First-principles data

- rhombohedral In6WO12 (space group R-3): Boltzmann equation in r2SCAN fractional contribution of intermode tunnelling to κph at T = 300 K from the phonon Boltzmann equation in r2SCAN 19.10 %, r2SCAN Boltzmann-transport lattice thermal conductivity anisotropy (highest/lowest direction) at 300 K 1.25, 300 K lattice thermal conductivity (LTC) in the lowest-κ direction from r2SCAN Boltzmann transport calculations 3.24 W/m-K, average phonon linewidth-to-frequency ratio at 300 K from the Boltzmann transport equation with r2SCAN 3.97 %, isotropic average of the lattice thermal conductivity tensor at 300 K (Boltzmann transport, r2SCAN meta-GGA) 3.51 W/m-K, average lattice thermal conductivity at 300 K for a grain size of 20 nm (r2SCAN) 1.89 W/m-K
- trigonal lead metaantimonate (space group P-31m): Boltzmann equation in r2SCAN fractional contribution of intermode tunnelling to κph at T = 300 K from the phonon Boltzmann equation in r2SCAN 4.13 %, r2SCAN Boltzmann-transport lattice thermal conductivity anisotropy (highest/lowest direction) at 300 K 2.81, 300 K lattice thermal conductivity (LTC) in the lowest-κ direction from r2SCAN Boltzmann transport calculations 2.54 W/m-K, average phonon linewidth-to-frequency ratio at 300 K from the Boltzmann transport equation with r2SCAN 1.17 %, Tr(κL)/3 (r2SCAN, T = 300 K) 5.59 W/m-K
- kesterite AgCuZnSnSe4: Boltzmann equation in r2SCAN+rVV10 fractional contribution of intermode tunnelling to κph at T = 300 K from the phonon Boltzmann equation in r2SCAN 5.92 %, r2SCAN Boltzmann-transport lattice thermal conductivity anisotropy (highest/lowest direction) at 300 K 1.03, 300 K lattice thermal conductivity (LTC) in the lowest-κ direction from r2SCAN Boltzmann transport calculations 1.84 W/m-K, r2SCAN+vdW average phonon linewidth-to-frequency ratio at 300 K 4.6 %, isotropic average of the lattice thermal conductivity tensor at 300 K (Boltzmann transport, r2SCAN meta-GGA) 1.88 W/m-K
- hexagonal ZnWN2 (space group P6_3/mmc): Boltzmann equation in r2SCAN fractional contribution of intermode tunnelling to κph at T = 300 K from the phonon Boltzmann equation in r2SCAN 1.01 %, r2SCAN Boltzmann-transport lattice thermal conductivity anisotropy (highest/lowest direction) at 300 K 3.28, 300 K lattice thermal conductivity (LTC) in the lowest-κ direction from r2SCAN Boltzmann transport calculations 6.90 W/m-K, average phonon linewidth-to-frequency ratio at 300 K from the Boltzmann transport equation with r2SCAN 1.24 %, isotropic average of the lattice thermal conductivity tensor at 300 K (Boltzmann transport, r2SCAN meta-GGA) 17.38 W/m-K, average lattice thermal conductivity at 300 K for a grain size of 20 nm (r2SCAN) 8.4 W/m-K